Computed values

4H-SnS2 (P63mc) | DFT (PBE) (remark: doubtful: it includes the strain energy of another functional's geometry) | enthalpy of formation: -0.31 eV atom⁻¹ [experiment: SnS2 (P-3m1): formation enthalpy -40 kcal/mol, or -0.578 eV/atom (298 K)]
Fe2NiPt (#65), -2% uniaxial strain along [001] | DFT (PBE) | density of electronic states g(E) within roughly 0.2 eV on either side of the Fermi level: 0.633 states/eV per atom | mean magnitude of the group velocity on the Fermi surface: 4.273 10⁵ m/s | spin polarization around the Fermi energy: -43.73 % | largest local magnetic moment (spin contribution): 2.735 μB | E(ε) − E(0): 5.514 meV/atom | uniaxial stress (+ tensile, − compressive): -7.071 GPa